Calculated properties

Compound	Symmetry	Method	Calculated band gap [eV]
Li5YS4	P21/m, #11	r2SCAN	2.1